DFT results

Zn2TaN3 (Cmc2_1); r2SCAN+D3(BJ)-ATM; formation energy: -0.70 eV/atom
TiRhAs (F-43m); SCAN+rVV10; hole mass (harmonic mean over directions): 0.538 m_e
MgZr3N (Pmmm), uniaxially strained by -3.6% along [100]; PET-OMAD-S (machine-learned potential); lowest optical phonon at the zone centre (negative if imaginary): 133.4 cm⁻¹
SrCa3S4 (P4/mmm); r2SCAN+D3(BJ) (remark: doubtful); mean electron effective mass: 0.42 m_e
CdAsO2Cl (P21/m), on the lattice of CdSbO2Cl; DFT-PBEsol (remark: without LO-TO splitting); highest zone-center phonon frequency: 614 cm-1
Li2SnN2 (P-3m1); DFT (r2SCAN); theoretical smallest direct gap: 2.817 eV
2H-tungsten diselenide (P6_3/mmc), uniaxially strained by -3% along [11-20]; HSEsol; theoretical band gap: 1.46 eV; vs expt.: unstrained WSe2 (P63/mmc): band gap = 1.21 eV (indirect, bulk)
magnesium germanium nitride (MgGeN2) (I-42d); DFT (r2SCAN); lattice constant a: 4.676 Å; lattice constant c: 8.577 Å; density: 4.425 g/cm³; mean distance to the nearest neighbour: 1.923 Å; shortest distance from Mg to its first shell of neighbours: 2.081 Å; longest distance from Mg to its first shell of neighbours: 2.081 Å; vs expt.: MgGeN2 (Pna21): density = 4.41 g/cm³ (X-ray density, X-ray powder diffraction)